Relaxed structures from a DFT study of these cases:
- H2 adsorbed on a full inhibitor layer of ethanol (bound by EtOH → C2H5O* + ½ H2; 5.4 per nm²) on bare Co(0001)
- the reaction C2H5O* + H2 → EtOH + H* at a full inhibitor layer of ethanol (bound by EtOH → C2H5O* + ½ H2; 5.4 per nm²) on bare Co(0001)

They can include metastable forms and reference structures, such as a clean host or a free molecule. Learned potentials proposed many of the starting structures, and made any amorphous part.

A slab (C16Co112H40O8, net moment 202.6 μB), relaxed in r2SCAN+rVV10 with the first 56 atoms held:
176
Lattice="13.0347 0 0 -6.5174 11.2884 0 0 0 27.5" pbc="T T F"
Co 3.724 0.537 6
Co 10.242 0.537 6
Co -0.466 1.344 6
Co 6.052 1.344 6
Co 1.862 2.15 6
Co 8.38 2.15 6
Co 4.19 2.957 6
Co 10.707 2.957 6
Co 0 3.763 6
Co 6.517 3.763 6
Co 2.328 4.569 6
Co 8.845 4.569 6
Co -1.862 5.375 6
Co 4.655 5.375 6
Co 0.465 6.182 6
Co 6.983 6.182 6
Co -3.724 6.988 6
Co 2.793 6.988 6
Co -1.397 7.794 6
Co 5.121 7.794 6
Co 0.931 8.601 6
Co 7.448 8.601 6
Co -3.259 9.407 6
Co 3.259 9.407 6
Co -0.931 10.213 6
Co 5.586 10.213 6
Co -5.121 11.02 6
Co 1.397 11.02 6
Co 5.121 0.269 8.001
Co 11.638 0.269 8.001
Co 0.931 1.075 8.001
Co 7.448 1.075 8.001
Co 3.259 1.881 8.001
Co 9.776 1.881 8.001
Co -0.931 2.688 8.001
Co 5.586 2.688 8.001
Co 1.397 3.494 8.001
Co 7.914 3.494 8.001
Co 3.724 4.3 8.001
Co 10.242 4.3 8.001
Co -0.465 5.107 8.001
Co 6.052 5.107 8.001
Co 1.862 5.913 8.001
Co 8.38 5.913 8.001
Co -2.328 6.719 8.001
Co 4.19 6.719 8.001
Co 0 7.526 8.001
Co 6.517 7.526 8.001
Co -4.19 8.332 8.001
Co 2.328 8.332 8.001
Co -1.862 9.138 8.001
Co 4.655 9.138 8.001
Co 0.466 9.945 8.001
Co 6.983 9.945 8.001
Co -3.724 10.751 8.001
Co 2.793 10.751 8.001
Co 3.711 0.564 10.029
Co 10.252 0.551 10.044
Co -0.447 1.343 10.04
Co 6.074 1.354 10.043
Co 10.72 2.964 10.05
Co 0.028 3.79 10.042
Co 4.665 5.39 10.038
Co 0.452 6.208 10.029
Co 6.994 6.195 10.044
Co -3.706 6.988 10.04
Co 2.816 6.998 10.043
Co 7.462 8.608 10.05
Co -3.231 9.435 10.042
Co 1.406 11.034 10.039
Co 8.399 2.149 10.113
Co 1.865 2.161 10.101
Co 4.212 2.963 10.068
Co 6.542 3.791 10.074
Co 2.347 4.567 10.066
Co 8.854 4.57 10.054
Co -1.849 5.381 10.059
Co -1.393 7.806 10.101
Co 5.14 7.793 10.113
Co 0.953 8.607 10.068
Co 3.283 9.435 10.074
Co -0.912 10.211 10.066
Co 5.595 10.214 10.054
Co -5.108 11.025 10.059
Co 5.072 0.286 11.903
Co -0.868 2.703 11.917
Co 1.814 5.93 11.903
Co -4.127 8.347 11.917
Co 11.645 0.254 11.978
Co 0.89 1.108 12.024
Co 3.303 1.916 12.039
Co 9.833 1.944 12.046
Co 5.638 2.707 11.994
Co 10.22 4.27 12.017
Co -0.416 5.115 12.041
Co 5.979 5.12 12.018
Co 8.386 5.898 11.978
Co -2.369 6.753 12.024
Co 0.045 7.56 12.039
Co 6.574 7.588 12.046
Co 2.379 8.35 11.993
Co 6.961 9.914 12.017
Co -3.675 10.759 12.04
Co 2.72 10.764 12.019
Co 7.395 1.063 12.059
Co 1.405 3.511 12.099
Co 7.947 3.475 12.056
Co 3.739 4.318 12.062
Co 4.136 6.707 12.06
Co 4.688 9.119 12.057
Co -1.855 9.156 12.099
Co 0.48 9.961 12.061
O 10.272 0.513 13.387
O -1.867 5.389 13.382
O 7.014 6.157 13.387
O -5.126 11.033 13.382
O 6.95 2.453 13.469
O 2.816 3.214 13.472
O 3.691 8.097 13.469
O -0.444 8.858 13.472
H 4.998 1.062 14.619
H 1.739 6.711 14.621
C 10.649 0.362 14.749
C 6.541 2.536 14.827
C -1.901 5.384 14.803
C 7.384 6.002 14.75
C 3.281 8.185 14.827
C -5.154 11.022 14.803
C 2.83 3.189 14.896
H 5.86 3.39 14.925
H 7.833 5.008 14.867
C -0.427 8.833 14.896
H 2.601 9.04 14.922
H 4.582 10.657 14.868
H 11.424 1.106 14.971
H -1.412 3.304 14.966
H 9.891 3.643 14.966
H 8.158 6.745 14.979
H -4.67 8.941 14.952
H 6.634 9.284 14.967
H 0.586 0.431 15.137
H 0.751 2.715 15.107
H 1.098 4.445 15.115
H -2.68 6.081 15.131
H -2.506 8.363 15.117
H -2.156 10.092 15.116
H 2.329 0.104 15.167
H 6.548 0.417 15.162
H 3.182 2.205 15.221
H 3.556 3.932 15.246
H -0.937 5.757 15.17
H 3.286 6.067 15.172
H -0.076 7.848 15.22
H 0.302 9.574 15.244
C 5.863 1.259 15.262
C -2.175 3.995 15.33
C 2.602 6.911 15.265
C -5.428 9.632 15.325
H 7.422 2.741 15.448
H 5.412 5.461 15.402
H 4.162 8.391 15.447
H 2.164 11.109 15.417
C 1.457 3.472 15.457
C -1.798 9.12 15.46
H 9.056 1.54 15.572
H 5.788 7.179 15.571
C 9.467 0.536 15.67
C 6.197 6.173 15.665
H 5.528 1.328 16.301
H 2.263 6.984 16.303
H -2.173 3.986 16.423
H -5.418 9.617 16.419
H 1.477 3.461 16.55
H -1.773 9.114 16.554
H 9.765 0.379 16.709
H 6.488 6.008 16.705

A slab (C16Co112H42O8, net moment 202.6 μB), relaxed in r2SCAN+rVV10 with the first 56 atoms held:
178
Lattice="13.0347 0 0 -6.5174 11.2884 0 0 0 27.5" pbc="T T F"
Co 3.724 0.537 6
Co 10.242 0.537 6
Co -0.466 1.344 6
Co 6.052 1.344 6
Co 1.862 2.15 6
Co 8.38 2.15 6
Co 4.19 2.957 6
Co 10.707 2.957 6
Co 0 3.763 6
Co 6.517 3.763 6
Co 2.328 4.569 6
Co 8.845 4.569 6
Co -1.862 5.375 6
Co 4.655 5.375 6
Co 0.465 6.182 6
Co 6.983 6.182 6
Co -3.724 6.988 6
Co 2.793 6.988 6
Co -1.397 7.794 6
Co 5.121 7.794 6
Co 0.931 8.601 6
Co 7.448 8.601 6
Co -3.259 9.407 6
Co 3.259 9.407 6
Co -0.931 10.213 6
Co 5.586 10.213 6
Co -5.121 11.02 6
Co 1.397 11.02 6
Co 5.121 0.269 8.001
Co 11.638 0.269 8.001
Co 0.931 1.075 8.001
Co 7.448 1.075 8.001
Co 3.259 1.881 8.001
Co 9.776 1.881 8.001
Co -0.931 2.688 8.001
Co 5.586 2.688 8.001
Co 1.397 3.494 8.001
Co 7.914 3.494 8.001
Co 3.724 4.3 8.001
Co 10.242 4.3 8.001
Co -0.465 5.107 8.001
Co 6.052 5.107 8.001
Co 1.862 5.913 8.001
Co 8.38 5.913 8.001
Co -2.328 6.719 8.001
Co 4.19 6.719 8.001
Co 0 7.526 8.001
Co 6.517 7.526 8.001
Co -4.19 8.332 8.001
Co 2.328 8.332 8.001
Co -1.862 9.138 8.001
Co 4.655 9.138 8.001
Co 0.466 9.945 8.001
Co 6.983 9.945 8.001
Co -3.724 10.751 8.001
Co 2.793 10.751 8.001
Co 10.254 0.549 10.042
Co 3.711 0.566 10.023
Co -0.446 1.344 10.045
Co 6.072 1.354 10.041
Co 10.721 2.964 10.047
Co 0.027 3.791 10.042
Co 4.664 5.39 10.039
Co 0.452 6.207 10.029
Co 6.995 6.194 10.047
Co -3.707 6.985 10.043
Co 2.815 6.999 10.045
Co -3.231 9.431 10.037
Co 1.405 11.033 10.036
Co 8.398 2.149 10.108
Co 1.862 2.158 10.107
Co 4.209 2.963 10.071
Co 6.541 3.79 10.073
Co 2.346 4.567 10.064
Co 8.852 4.57 10.056
Co -1.849 5.381 10.061
Co -1.395 7.805 10.101
Co 5.141 7.791 10.109
Co 0.954 8.608 10.068
Co 7.46 8.611 10.054
Co 3.283 9.433 10.073
Co -0.913 10.21 10.067
Co 5.598 10.214 10.058
Co -5.117 11.026 10.061
Co 5.07 0.285 11.901
Co -0.865 2.701 11.917
Co 1.814 5.931 11.903
Co -4.125 8.342 11.917
Co 11.65 0.255 11.98
Co 0.899 1.105 12.046
Co 7.394 1.059 12.049
Co 3.303 1.918 12.043
Co 9.832 1.945 12.037
Co 5.636 2.709 11.997
Co 10.22 4.269 12.013
Co -0.417 5.115 12.044
Co 5.977 5.116 12.017
Co 8.384 5.895 11.988
Co -2.369 6.747 12.028
Co 0.046 7.563 12.033
Co 6.572 7.582 12.046
Co 2.383 8.348 12.002
Co 4.698 9.123 12.043
Co 6.977 9.908 12.041
Co -3.683 10.76 12.007
Co 2.717 10.761 12.011
Co 1.405 3.51 12.091
Co 7.945 3.471 12.055
Co 3.735 4.321 12.064
Co 4.136 6.71 12.061
Co -1.859 9.152 12.1
Co 0.479 9.96 12.064
O 10.251 0.518 13.372
O -1.871 5.376 13.388
O 6.998 6.149 13.392
O -5.093 11.025 13.413
O 6.951 2.427 13.464
O 2.806 3.227 13.476
O 3.72 8.122 13.465
O -0.447 8.85 13.472
H 6.503 8.814 14.544
H 4.963 1.045 14.598
C 10.637 0.35 14.73
H 1.781 6.824 14.659
C -4.606 10.922 14.747
H 2.872 0.161 14.79
C 6.558 2.454 14.829
C -1.955 5.348 14.808
C 7.318 5.96 14.764
C 3.353 8.25 14.831
H 4.56 10.64 14.829
H 11.424 1.078 14.949
C 2.764 3.257 14.899
H 9.759 3.659 14.895
H 7.876 5.02 14.851
C -0.4 8.696 14.888
H 2.701 9.126 14.925
H 6.507 0.315 15.042
H -1.566 3.244 14.968
H 0.624 3.195 15.012
H 5.891 3.309 14.974
H 1.292 4.817 15.027
H -4.405 9.865 14.951
H -2.712 6.077 15.12
H 7.984 6.776 15.074
H -0.127 7.66 15.109
H -2.515 8.415 15.091
C 5.858 1.175 15.217
H 5.365 5.205 15.206
H -0.988 5.667 15.215
H 3.302 6.143 15.239
H 2.925 2.24 15.273
H 3.599 3.874 15.255
C 10.724 3.967 15.305
C 2.644 7.009 15.305
H 6.583 8.771 15.29
H 0.399 9.339 15.277
H -1.981 10.079 15.34
H 7.448 2.62 15.447
C 1.445 3.803 15.393
H 4.256 8.442 15.422
H 2.131 11.156 15.384
H 0.69 1.231 15.506
C -1.725 9.036 15.522
H 9.111 1.553 15.643
C 6.075 5.922 15.621
H 5.587 6.893 15.649
C 9.47 0.526 15.67
C 0.956 0.207 15.766
H 6.56 10.908 15.829
H 5.562 1.195 16.27
H 2.298 7.119 16.337
H 10.678 3.948 16.398
H 1.412 3.804 16.487
H 6.323 5.621 16.642
H -1.686 8.864 16.602
H 9.77 0.29 16.695
H 1.433 0.214 16.75

A slab (C16Co112H42O8, net moment 202.6 μB), relaxed in r2SCAN+rVV10 with the first 56 atoms held:
178
Lattice="13.0347 0 0 -6.5174 11.2884 0 0 0 27.5" pbc="T T F"
Co 3.724 0.537 6
Co 10.242 0.537 6
Co -0.466 1.344 6
Co 6.052 1.344 6
Co 1.862 2.15 6
Co 8.38 2.15 6
Co 4.19 2.957 6
Co 10.707 2.957 6
Co 0 3.763 6
Co 6.517 3.763 6
Co 2.328 4.569 6
Co 8.845 4.569 6
Co -1.862 5.375 6
Co 4.655 5.375 6
Co 0.465 6.182 6
Co 6.983 6.182 6
Co -3.724 6.988 6
Co 2.793 6.988 6
Co -1.397 7.794 6
Co 5.121 7.794 6
Co 0.931 8.601 6
Co 7.448 8.601 6
Co -3.259 9.407 6
Co 3.259 9.407 6
Co -0.931 10.213 6
Co 5.586 10.213 6
Co -5.121 11.02 6
Co 1.397 11.02 6
Co 5.121 0.269 8.001
Co 11.638 0.269 8.001
Co 0.931 1.075 8.001
Co 7.448 1.075 8.001
Co 3.259 1.881 8.001
Co 9.776 1.881 8.001
Co -0.931 2.688 8.001
Co 5.586 2.688 8.001
Co 1.397 3.494 8.001
Co 7.914 3.494 8.001
Co 3.724 4.3 8.001
Co 10.242 4.3 8.001
Co -0.465 5.107 8.001
Co 6.052 5.107 8.001
Co 1.862 5.913 8.001
Co 8.38 5.913 8.001
Co -2.328 6.719 8.001
Co 4.19 6.719 8.001
Co 0 7.526 8.001
Co 6.517 7.526 8.001
Co -4.19 8.332 8.001
Co 2.328 8.332 8.001
Co -1.862 9.138 8.001
Co 4.655 9.138 8.001
Co 0.466 9.945 8.001
Co 6.983 9.945 8.001
Co -3.724 10.751 8.001
Co 2.793 10.751 8.001
Co 3.71 0.564 10.035
Co 10.248 0.551 10.047
Co -0.445 1.343 10.042
Co 6.071 1.357 10.044
Co 0.028 3.791 10.043
Co 4.665 5.39 10.035
Co 0.45 6.209 10.03
Co 6.994 6.192 10.043
Co -3.706 6.987 10.043
Co 2.815 6.996 10.045
Co 7.46 8.606 10.044
Co -3.233 9.435 10.042
Co 5.591 10.215 10.048
Co 1.408 11.032 10.04
Co 1.868 2.16 10.117
Co 8.403 2.152 10.103
Co 4.21 2.954 10.071
Co 10.721 2.965 10.052
Co 6.538 3.786 10.079
Co 2.338 4.567 10.06
Co 8.855 4.571 10.052
Co -1.85 5.382 10.062
Co -1.396 7.805 10.101
Co 5.139 7.792 10.111
Co 0.952 8.607 10.068
Co 3.28 9.434 10.077
Co -0.911 10.212 10.064
Co -5.109 11.027 10.056
Co 5.073 0.286 11.905
Co -0.863 2.703 11.918
Co 1.81 5.932 11.904
Co -4.13 8.345 11.914
Co 11.634 0.255 11.97
Co 0.89 1.106 12.035
Co 7.403 1.067 12.029
Co 5.638 2.709 12.025
Co 7.954 3.476 12.042
Co 3.726 4.312 12.023
Co 10.227 4.271 12.02
Co -0.417 5.119 12.043
Co 5.973 5.116 12.016
Co 8.385 5.893 11.981
Co -2.37 6.753 12.031
Co 0.045 7.566 12.04
Co 6.57 7.584 12.039
Co 2.379 8.34 11.998
Co 4.687 9.119 12.048
Co 6.956 9.91 12
Co -3.676 10.758 12.038
Co 2.73 10.761 12.029
Co 3.312 1.915 12.072
Co 9.843 1.942 12.052
Co 1.402 3.512 12.115
Co 4.134 6.707 12.064
Co -1.856 9.156 12.094
Co 0.482 9.963 12.057
O 10.252 0.529 13.425
O -1.863 5.388 13.39
O 7.002 6.157 13.383
O -5.137 11.001 13.376
O 6.992 2.438 13.454
O 2.819 3.254 13.486
O 3.708 8.127 13.473
O -0.459 8.861 13.474
C 10.878 0.423 14.702
H 5.504 0.636 14.692
H 11.674 1.176 14.747
C 7.343 5.955 14.747
C 3.054 3.661 14.832
H 3.985 4.239 14.842
C -1.808 5.349 14.814
H 1.812 6.841 14.762
C 3.305 8.378 14.814
H -4.814 8.782 14.813
H 2.63 9.243 14.801
H 4.84 10.728 14.764
C -5.12 10.903 14.795
H 7.204 0.257 14.933
C 6.777 2.35 14.855
H 0.275 2.996 14.865
H 11.003 3.221 14.906
H 7.67 4.917 14.856
C -0.494 8.722 14.893
H 6.53 9.266 14.906
H 8.197 6.601 14.988
H -2.615 8.431 14.995
H 5.987 3.058 15.134
H 9.495 4.108 15.078
H 2.243 4.335 15.125
H -0.754 5.375 15.114
H -0.239 7.688 15.141
H -4.115 11.162 15.14
H 0.701 0.359 15.199
C 6.405 0.938 15.233
H -2.295 6.25 15.203
C 7.537 9.515 15.249
H -2.114 10.106 15.205
C 10.551 4.109 15.347
H 0.282 9.368 15.321
H 3.891 1.773 15.407
H 7.697 2.659 15.367
H 5.354 5.555 15.431
C 2.625 7.173 15.416
H 4.19 8.656 15.403
C -1.855 9.074 15.444
H 3.33 6.351 15.525
H 5.819 7.256 15.532
H 0.197 2.996 15.61
C 6.175 6.234 15.66
C 9.911 0.614 15.847
H 9.415 1.581 15.776
C 3.161 2.492 15.778
H 2.205 1.986 15.89
H 2.633 11.121 15.86
H 6.227 0.845 16.308
H 7.579 9.438 16.339
H 10.646 4.054 16.435
H 2.213 7.416 16.399
H -1.874 8.944 16.53
H 6.466 6.09 16.704
H 10.456 0.576 16.794
H 3.487 2.84 16.762

A slab (C16Co112H40O8, net moment 202.6 μB), relaxed in r2SCAN+rVV10 with the first 56 atoms held:
176
Lattice="13.0347 0 0 -6.5174 11.2884 0 0 0 27.5" pbc="T T F"
Co 3.724 0.537 6
Co 10.242 0.537 6
Co -0.466 1.344 6
Co 6.052 1.344 6
Co 1.862 2.15 6
Co 8.38 2.15 6
Co 4.19 2.957 6
Co 10.707 2.957 6
Co 0 3.763 6
Co 6.517 3.763 6
Co 2.328 4.569 6
Co 8.845 4.569 6
Co -1.862 5.375 6
Co 4.655 5.375 6
Co 0.465 6.182 6
Co 6.983 6.182 6
Co -3.724 6.988 6
Co 2.793 6.988 6
Co -1.397 7.794 6
Co 5.121 7.794 6
Co 0.931 8.601 6
Co 7.448 8.601 6
Co -3.259 9.407 6
Co 3.259 9.407 6
Co -0.931 10.213 6
Co 5.586 10.213 6
Co -5.121 11.02 6
Co 1.397 11.02 6
Co 5.121 0.269 8.001
Co 11.638 0.269 8.001
Co 0.931 1.075 8.001
Co 7.448 1.075 8.001
Co 3.259 1.881 8.001
Co 9.776 1.881 8.001
Co -0.931 2.688 8.001
Co 5.586 2.688 8.001
Co 1.397 3.494 8.001
Co 7.914 3.494 8.001
Co 3.724 4.3 8.001
Co 10.242 4.3 8.001
Co -0.465 5.107 8.001
Co 6.052 5.107 8.001
Co 1.862 5.913 8.001
Co 8.38 5.913 8.001
Co -2.328 6.719 8.001
Co 4.19 6.719 8.001
Co 0 7.526 8.001
Co 6.517 7.526 8.001
Co -4.19 8.332 8.001
Co 2.328 8.332 8.001
Co -1.862 9.138 8.001
Co 4.655 9.138 8.001
Co 0.466 9.945 8.001
Co 6.983 9.945 8.001
Co -3.724 10.751 8.001
Co 2.793 10.751 8.001
Co 10.25 0.549 10.047
Co 3.708 0.561 10.029
Co -0.448 1.342 10.041
Co 6.071 1.354 10.042
Co 0.026 3.789 10.042
Co 4.663 5.389 10.038
Co 0.449 6.206 10.029
Co 6.991 6.193 10.046
Co -3.709 6.987 10.041
Co 2.813 6.998 10.043
Co -3.232 9.433 10.043
Co 1.404 11.032 10.04
Co 8.397 2.148 10.112
Co 1.862 2.16 10.1
Co 4.21 2.962 10.069
Co 10.718 2.963 10.05
Co 6.54 3.789 10.075
Co 2.344 4.566 10.066
Co 8.852 4.569 10.054
Co -1.852 5.38 10.061
Co -1.396 7.804 10.1
Co 5.137 7.793 10.111
Co 0.95 8.606 10.069
Co 7.46 8.606 10.05
Co 3.283 9.433 10.075
Co -0.914 10.21 10.065
Co 5.593 10.212 10.054
Co -5.111 11.024 10.061
Co 5.07 0.284 11.902
Co -0.87 2.702 11.917
Co 1.812 5.929 11.904
Co -4.128 8.346 11.917
Co 11.644 0.252 11.979
Co 0.889 1.107 12.023
Co 3.301 1.916 12.038
Co 9.832 1.941 12.046
Co 5.636 2.705 11.994
Co 10.218 4.268 12.017
Co -0.417 5.114 12.041
Co 5.978 5.118 12.021
Co 8.384 5.896 11.978
Co -2.37 6.75 12.026
Co 0.042 7.559 12.037
Co 6.573 7.585 12.045
Co 2.376 8.35 11.995
Co 6.959 9.913 12.018
Co -3.676 10.758 12.043
Co 2.718 10.763 12.022
Co 7.394 1.061 12.057
Co 1.403 3.508 12.099
Co 7.945 3.473 12.054
Co 3.737 4.318 12.059
Co 4.135 6.707 12.055
Co 4.688 9.117 12.056
Co -1.857 9.154 12.096
Co 0.478 9.961 12.06
O 10.273 0.513 13.389
O -1.867 5.387 13.384
O 7.01 6.155 13.39
O -5.126 11.03 13.384
O 6.948 2.449 13.466
O 2.817 3.214 13.472
O 3.69 8.094 13.466
O -0.445 8.856 13.471
H 5.001 1.041 14.609
H 1.749 6.689 14.627
C 7.4 5.995 14.746
C 10.644 0.35 14.751
C 6.538 2.52 14.825
C -1.892 5.367 14.805
C 3.294 8.164 14.828
C -5.164 11.019 14.805
C 2.837 3.177 14.895
H -1.378 3.292 14.936
H 5.854 3.37 14.93
H 7.852 5.001 14.854
C -0.431 8.82 14.894
H 2.611 9.014 14.941
H 4.576 10.645 14.864
H 11.417 1.093 14.982
H 9.921 3.61 14.965
H 8.176 6.738 14.967
H -4.663 8.942 14.961
H 6.638 9.27 14.958
H 0.568 0.421 15.133
H 6.556 0.398 15.135
H 0.761 2.7 15.115
H 1.105 4.43 15.126
H 3.31 6.041 15.134
H -2.679 6.05 15.144
H -2.507 8.335 15.102
H -2.168 10.066 15.118
H 2.313 0.11 15.176
C 5.868 1.236 15.249
H 3.19 2.19 15.211
H 3.565 3.917 15.248
H -0.931 5.75 15.169
H -0.074 7.835 15.212
C -2.143 3.97 15.319
C 2.625 6.88 15.258
C -5.43 9.627 15.326
H 0.293 9.563 15.251
H 7.419 2.725 15.446
H 5.438 5.449 15.428
H 4.18 8.366 15.442
H 2.153 11.099 15.397
C 1.466 3.457 15.464
C -1.805 9.093 15.456
H 9.053 1.525 15.584
H 5.815 7.166 15.595
C 9.457 0.517 15.667
C 6.225 6.161 15.679
H 5.538 1.291 16.29
H 2.308 6.933 16.303
H -2.125 3.947 16.413
H -5.431 9.614 16.419
H -1.787 9.077 16.55
H 1.491 3.443 16.557
H 9.747 0.339 16.706
H 6.534 5.994 16.715

A slab (C14Co112H36O7, net moment 202.8 μB), relaxed in r2SCAN+rVV10 with the first 56 atoms held:
169
Lattice="13.0347 0 0 -6.5174 11.2884 0 0 0 27.5" pbc="T T F"
Co 3.724 0.537 6
Co 10.242 0.537 6
Co -0.466 1.344 6
Co 6.052 1.344 6
Co 1.862 2.15 6
Co 8.38 2.15 6
Co 4.19 2.957 6
Co 10.707 2.957 6
Co 0 3.763 6
Co 6.517 3.763 6
Co 2.328 4.569 6
Co 8.845 4.569 6
Co -1.862 5.375 6
Co 4.655 5.375 6
Co 0.465 6.182 6
Co 6.983 6.182 6
Co -3.724 6.988 6
Co 2.793 6.988 6
Co -1.397 7.794 6
Co 5.121 7.794 6
Co 0.931 8.601 6
Co 7.448 8.601 6
Co -3.259 9.407 6
Co 3.259 9.407 6
Co -0.931 10.213 6
Co 5.586 10.213 6
Co -5.121 11.02 6
Co 1.397 11.02 6
Co 5.121 0.269 8.001
Co 11.638 0.269 8.001
Co 0.931 1.075 8.001
Co 7.448 1.075 8.001
Co 3.259 1.881 8.001
Co 9.776 1.881 8.001
Co -0.931 2.688 8.001
Co 5.586 2.688 8.001
Co 1.397 3.494 8.001
Co 7.914 3.494 8.001
Co 3.724 4.3 8.001
Co 10.242 4.3 8.001
Co -0.465 5.107 8.001
Co 6.052 5.107 8.001
Co 1.862 5.913 8.001
Co 8.38 5.913 8.001
Co -2.328 6.719 8.001
Co 4.19 6.719 8.001
Co 0 7.526 8.001
Co 6.517 7.526 8.001
Co -4.19 8.332 8.001
Co 2.328 8.332 8.001
Co -1.862 9.138 8.001
Co 4.655 9.138 8.001
Co 0.466 9.945 8.001
Co 6.983 9.945 8.001
Co -3.724 10.751 8.001
Co 2.793 10.751 8.001
Co 3.715 0.56 10.049
Co 10.25 0.55 10.049
Co -0.442 1.34 10.04
Co 0.029 3.788 10.04
Co 4.662 5.396 10.043
Co 0.46 6.193 10.031
Co 7 6.191 10.046
Co -1.396 7.804 10.04
Co 0.952 8.607 10.021
Co -0.916 10.227 10.023
Co 1.422 11.044 10.044
Co 6.069 1.351 10.067
Co 1.872 2.155 10.114
Co 8.399 2.15 10.114
Co 4.211 2.958 10.074
Co 10.72 2.966 10.053
Co 6.54 3.786 10.079
Co 2.345 4.569 10.069
Co 8.857 4.571 10.058
Co -1.849 5.383 10.075
Co -3.703 6.988 10.053
Co 2.812 7.005 10.065
Co 5.138 7.79 10.119
Co 7.46 8.602 10.051
Co -3.249 9.433 10.051
Co 3.278 9.43 10.099
Co 5.591 10.208 10.053
Co -5.101 11.021 10.083
Co -0.865 2.705 11.916
Co 1.82 5.927 11.917
Co 0.029 7.573 11.936
Co -4.132 8.345 11.926
Co 0.467 9.961 11.936
Co 5.106 0.24 11.966
Co 11.632 0.251 11.969
Co 0.879 1.099 12.037
Co 5.645 2.724 12.011
Co 3.743 4.317 12.05
Co 10.227 4.284 12.035
Co -0.408 5.115 12.044
Co 5.979 5.128 12.016
Co 8.405 5.898 11.989
Co -2.321 6.783 12.034
Co 6.568 7.585 12.044
Co 2.308 8.368 12.047
Co -1.832 9.139 11.955
Co 6.946 9.905 12.02
Co 2.728 10.764 12.045
Co 7.401 1.059 12.06
Co 3.312 1.909 12.084
Co 9.846 1.954 12.058
Co 1.412 3.493 12.095
Co 7.958 3.472 12.06
Co 4.129 6.723 12.08
Co 4.673 9.108 12.066
Co -3.683 10.75 12.097
H 3.837 0.545 13.084
O 10.278 0.534 13.413
O -1.846 5.412 13.381
O 7.025 6.157 13.376
O -5.2 11.008 13.407
O 6.962 2.422 13.461
O 2.822 3.275 13.478
O 3.653 8.123 13.477
C 10.824 0.423 14.724
H 1.558 6.979 14.727
H 11.632 1.16 14.811
C -1.858 5.527 14.8
C 7.325 5.988 14.757
C 3.255 8.287 14.836
H 4.757 10.715 14.818
C -5.078 10.958 14.821
H 5.211 0.879 14.871
C 6.707 2.429 14.863
C 2.881 3.241 14.899
H 7.781 4.999 14.882
H -4.072 9.059 14.859
H 2.646 9.196 14.898
H 8.072 6.739 15.037
H 7.199 8.96 15
H 2.324 0.254 15.104
H 6.859 0.292 15.059
H 0.852 2.591 15.135
H 5.99 3.232 15.073
H -1.365 3.464 15.138
H 9.937 3.807 15.099
H -0.889 5.934 15.115
H -2.63 6.254 15.075
H 3.34 2.292 15.2
H 3.541 4.05 15.235
H 1.061 4.344 15.195
H 3.063 6.18 15.209
H 0.558 0.15 15.262
C 6.175 1.097 15.335
H 5.321 5.417 15.259
C 2.471 7.091 15.32
C -4.954 9.531 15.303
H 7.644 2.677 15.375
C -2.129 4.185 15.436
H 4.154 8.442 15.444
C 1.502 3.391 15.496
H 5.668 7.13 15.499
C 6.08 6.126 15.597
H 9.381 1.659 15.726
H 2.448 11.227 15.704
C 9.787 0.65 15.796
H 6.052 1.103 16.422
H 2.197 7.21 16.372
H -4.863 9.499 16.392
H -2.135 4.265 16.527
H 1.547 3.348 16.588
H 6.301 5.937 16.65
H 10.24 0.53 16.784
